Computed values

When Zn3MoO6 (space group R3) is calculated with derived from AFQMC on cohesion (with the RPA's size correction), the correlation contribution to the cohesive energy is 2.32 eV per atom.
When RaBiO3 (space group R-3) is calculated with derived from AFQMC on cohesion (with the RPA's size correction), the correlation contribution to the cohesive energy is 2.53 eV per atom.
We ran derived from AFQMC on cohesion (with the RPA's size correction) on CsTlO2 (space group I-42d) and found that its correlation contribution to the cohesive energy is 2.00 eV per atom.
When rhombohedral ordered Hg0.5Zn0.5Se (space group R3m, No. 160) is calculated with derived from AFQMC on cohesion (with the RPA's size correction), the correlation contribution to the cohesive energy is 1.15 eV per atom.
When AgGaO2 (space group I-42d) is calculated with derived from AFQMC on cohesion (with the RPA's size correction), the correlation contribution to the cohesive energy is 1.81 eV per atom.
We ran derived from AFQMC on cohesion (with the RPA's size correction) on triclinic Au3 Ga1 O4 (space group P-1, No. 2) and found that its correlation contribution to the cohesive energy is 2.30 eV per atom.